Sc-doped polar orthorhombic Hf₀.₅Zr₀.₅O₂ (Pca2₁) with Sc on 6.25% of cation sites and charge-compensating vacancies on 1.56% of O sites, coherent with the (111) plane of the polar phase at +2% biaxial strain, in its own most stable orientation, one SQS supercell (Hf₁₅Zr₁₅Sc₂O₆₃)
functional: r2SCAN+rVV10
effective coordination number of O: 3.4
average bond length lav of O: 2.144 Å

Y-doped polar orthorhombic Hf₀.₅Zr₀.₅O₂ (Pca2₁) with Y on 6.25% of cation sites and charge-compensating vacancies on 1.56% of O sites, (111) film, in-plane biaxial strain 0%, a single quasi-random Hf₁₅Zr₁₅Y₂O₆₃ configuration
functional: r2SCAN+rVV10
effective coordination number of O: 3.4
average bond length lav of O: 2.140 Å